[r2SCAN meta-GGA] monoclinic Ti2ZrHfTe6 in Pm: average bond length from Zr to its 6 closest atoms = 2.933 angstrom, average bond length from Hf to its 6 closest atoms = 2.910 angstrom
[DFT (PBEsol)] monoclinic Zr2SnSTe4Se in Cm: average bond length from Zr to its 6 closest atoms = 2.789 angstrom